orthorhombic Sc2CoNiZn2 (space group #53) by PET-OMat-S (machine-learned potential) -> S-wave velocity of the polycrystalline material 2.660 km s⁻¹, Debye temperature ΘD from the average sound velocity 359.0 K
SnPb3STe3 (space group P3m1) by TM (remark: doubtful: the cell isn't fully relaxed) -> harmonic average of the effective mass of holes over crystal directions 0.180 mₑ
cubic SrCa3Po4 (space group #221), biaxially strained by +1.5% in the (110) plane, cell otherwise fixed by PBEsol -> conduction-band effective mass 0.34 mₑ
monoclinic Ga5P3As2 (space group #5), ε_biax = -1% in the (010) plane by CHGNet 0.3.0 (machine-learned potential) -> ΔE vs. the undeformed cell 0.740 meV atom⁻¹, mean in-plane stress (negative in compression) -0.514 GPa
rhombohedral Hf2Mn3Fe (space group #166), ε_biax = +1.5% in the (10-10) plane by SevenNet-l3i5 (machine-learned potential) -> V/N 14.5 Å3/atom
orthorhombic SrYMg4Pt2 (space group #38) by r2SCAN -> V/N 23.0 Å3/atom
rhombohedral Sc2BiSbO6 (space group #146) by SevenNet-0 (machine-learned potential) -> elastic constant C44 24.93 GPa, polycrystalline Poisson's ratio ν (Hill average) 0.227, aggregate compressional wave velocity VP 4.011 km s⁻¹, S-wave velocity of the polycrystalline material 2.383 km s⁻¹, Debye temperature ΘD from the average sound velocity 320.7 K
Ga2Al2PSb3 (space group C2), on the lattice of Ga2Al2AsSb3 by TM (remark: doubtful: the cell isn't fully relaxed) -> calculated smallest valence-to-conduction band gap at the same k-point 0.912 eV
MoSi3C4 (space group Fmm2), Aem2 order by PBEsol -> density of states within about 0.4 eV of the Fermi energy 0.393 states/eV per atom, spin polarisation near the Fermi level 16.09 %, maximum spin magnetic moment on a single atom 1.058 μ_B, relative energy E_rel (reference: Pmm2 ordering) 77.33 meV atom⁻¹
C8H12Cl4N4O2V2 (space group P-1), at 0.5 GPa by LDA+U -> maximum spin magnetic moment on a single atom 1.010 μ_B
orthorhombic TaMoSi (space group #62) by SCAN -> density of states within about 0.4 eV of the Fermi energy 0.626 states/eV per atom
MgIr2Al2 (space group Pmmn) by PBEsol -> V/N 15.9 Å3/atom